Computed values

Formula, System, Theory, Remark, Result
surface reaction Al(C₂H₅)* ⟶ Al* + C₂H₅* over aluminum-terminated Ni₂Al₃ (10-11), -, optB88-vdW//rev-vdW-DF2, this method puts whole depositions too far uphill, reaction energy (each species adsorbed separately) -0.30 eV
"(2×1)-reconstructed Si(100) surface with one Si–OH and one Si–H per dimer, all Si–OH on the same side of the row", "Cl atom (bonded to Si of the surface) of reacted PCl3 (split into Cl2P (on Si) and Cl (on Si)), adsorbate coverage of 0.85 per nm²", HSE06 ΔSCF on r2SCAN+rVV10 geometries, "not checked against measurements; the surface is metastable, as it has a lower form; other products may be lower", core-level Cl 2p3/2 binding-energy shift (relative to Cl bonded to P in gaseous PCl3) -2.51 eV